DFT results

Formula, Space group, Method, Result
SrRuO₄ (strontium ruthenium oxide), I4₁/amd, r2SCAN, max. atomic moment 0.78 μ_B; saturation magnetization 0.00 T; energetic preference for ferromagnetism over the lowest-lying alternative ordering -19 meV per magnetic atom
HfTi₂N₃ (hafnium titanium nitride), Immm, r2SCAN, theoretical density 8.51 g/cc; ΔE vs. competing phases 32 meV/atom; cohesive energy (E_coh) 6.92 eV per atom; density of states at the Fermi level 0.40 per eV per atom